1. ordered GeTe₀.₅Se₀.₅ (space group Pm): HSE06 with spin-orbit coupling overall uniaxial spin fraction at the conduction band minimum in HSE06 82 %, valley splitting Δv of the valence band edge at the HSE06 level 0.000 meV, HSE06+SOC band gap indirectness (E_dir − Eg) 0.02 eV